Calculated properties

| Compound | Space group | System | Theory | Remark | Result | experimental value |
|---|---|---|---|---|---|---|
| Ru | - | - | PBEsol | - | lattice parameter a 2.692 Å; unit-cell edge length c 4.243 Å; ρ 12.61 g/cm^3; average nearest-neighbor distance 2.630 Å; minimum interatomic distance 2.630 Å | a = 2.704, c = 4.281 Å (293 K), density 12.1 g/cm³ (hexagonal, 293 K) |
| MnNaO2 | P2/c | neutral Mn vacancy defect, 32-atom cell, from the pure elements | PBE | - | E_form 3.75 eV | - |
| Al4MgS8Zn | F-43m | - | LDA | doubtful | orientationally averaged effective hole mass (harmonic average) 0.689 m0 | - |
| Cu6NiPt | P4/mmm | - | r²SCAN | doubtful | DOS near EF (about ±0.4 eV) 0.476 states/eV per atom | - |